First-principles data

Crystal & Symmetry & Method & Formation energy [eV per atom] \\
\hline
RbRhS2 & R3m & DFT (PBEsol) & -0.81 \\